- W4S3Se5 [P3m1, No. 156], P3m1 order with 15% unlike pairs: PBE+D3(BJ) total energy minus that of the P3m1 configuration in which 30% of pairs are unlike 2.150 meV per atom